Calculated properties

Q: What does DFT (PBEsol) give for Ti3WNi2Al6 (P2/m, No. 10)?
A: The average of the 12 shortest interatomic distances from the W site is 2.760 Å.

Q: What does DFT (PBE) give for WFeB8 (C2/m, No. 12)?
A: The average of the 12 shortest interatomic distances from the W site is 2.262 Å.